compound & space group & system & theory & result & measured \\
\hline
CaIn₆Tm & P4/mmm & - & r2SCAN meta-GGA & mass density 7.55 g/cm^3; formation energy with respect to competing phases 19 meV/atom; DOS at the Fermi level 0.48 per eV per atom & - \\
Y5BiTe5 & Cm & - & r2SCAN+rVV10 & mass density 6.20 g/cm^3; formation energy with respect to competing phases 10 meV/atom; cohesive energy (E_coh) 4.91 eV per atom; DOS at the Fermi level 0.37 per eV per atom & - \\
luzonite-type As₄Ga₃In & - & - & r2SCAN meta-GGA & mass density 5.36 g/cm^3; formation energy with respect to competing phases 20 meV/atom; cohesive energy (E_coh) 3.22 eV per atom & - \\
tetragonal γ-lithium aluminum oxide & - & - & r2SCAN+rVV10 & mass density 2.65 g/cm^3; formation energy with respect to competing phases 32 meV/atom; cohesive energy (E_coh) 5.75 eV per atom & density 2.55 g/cm³ (γ) \\
zinc indate & P4₁22 & - & r2SCAN meta-GGA & mass density 6.75 g/cm^3; formation energy with respect to competing phases 60 meV/atom; cohesive energy (E_coh) 4.25 eV per atom & - \\
Nb2CuAl3 & R-3m & - & r2SCAN meta-GGA & mass density 6.06 g/cm^3; formation energy with respect to competing phases -77 meV/atom; cohesive energy (E_coh) 5.08 eV per atom; DOS at the Fermi level 0.10 per eV per atom & - \\
Hf2ZrN2 & P-3c1 & - & r2SCAN meta-GGA & mass density 11.26 g/cm^3; formation energy with respect to competing phases 53 meV/atom; cohesive energy (E_coh) 7.16 eV per atom; DOS at the Fermi level 0.33 per eV per atom & - \\
Mn₂N₃Na & Cmc2₁ & - & r2SCAN meta-GGA & mass density 3.98 g/cm^3; formation energy with respect to competing phases 97 meV/atom; cohesive energy (E_coh) 4.01 eV per atom; DOS at the Fermi level 0.26 per eV per atom & - \\
F₄₈Fe₁₅NiRb₁₆ & Fmmm & - & r2SCAN+U & mass density 4.54 g/cm^3; formation energy with respect to competing phases 0 meV/atom & - \\
Gd₂MgO₆Pt & P2₁/c & - & r2SCAN meta-GGA & mass density 8.90 g/cm^3; formation energy with respect to competing phases 0 meV/atom; cohesive energy (E_coh) 5.96 eV per atom & - \\
Ag₃Li & I4/mmm & - & r2SCAN meta-GGA & mass density 8.28 g/cm^3; formation energy with respect to competing phases -3 meV/atom; cohesive energy (E_coh) 2.66 eV per atom; DOS at the Fermi level 0.27 per eV per atom & - \\
C₂CsN₅ & C2/c & - & r2SCAN meta-GGA & mass density 2.72 g/cm^3; formation energy with respect to competing phases 246 meV/atom; cohesive energy (E_coh) 4.93 eV per atom & - \\
Bi₂ILaO₄ & P4/mmm & - & r2SCAN meta-GGA & mass density 7.89 g/cm^3; formation energy with respect to competing phases -55 meV/atom; cohesive energy (E_coh) 4.69 eV per atom & - \\
Ba₂CdO₃ & Immm & - & r2SCAN meta-GGA & mass density 6.39 g/cm^3; formation energy with respect to competing phases 65 meV/atom; cohesive energy (E_coh) 4.50 eV per atom & - \\
monoclinic zinc tungstate & - & - & r2SCAN+U+rVV10 & mass density 7.99 g/cm^3 & density 7.872 g/cm³ (sanmartinite, X-ray density) \\
NbRu₃₅ & P6̄m2 & no spin & r2SCAN meta-GGA & mass density 12.31 g/cm^3; cohesive energy (E_coh) 6.31 eV per atom; DOS at the Fermi level 0.756 per eV per atom & - \\